DFT results

According to Stillinger-Weber (force field), ordered Zn0.5Cd0.5S [Pm, no. 6] has a formation energy referenced to the R3m phases of CdS and ZnS of 15.55 meV atom⁻¹.